Compound & Symmetry & Functional & Result \\
\hline
Cs$_{2}$Bi$_{2}$Ni$_{2}$O$_{7}$ & P-3m1 & PBE+U & cell parameter a 6.002 Å; cell length c 9.036 Å \\
Ni$_{3}$Al$_{2}$TiO$_{8}$ & Pmc2$_{1}$ & PBE+U & cell parameter a 3.082 Å; cell parameter along the b axis 9.468 Å; cell length c 10.11 Å \\